1. Pb₃Cd₂S₅ in #12: DFT-r2SCAN me* 0.32 m_0
2. Mo₂SeTe₃ in #10, two-dimensional structure, 2L: rVV10 (remark: doubtful) me* 0.68 m_0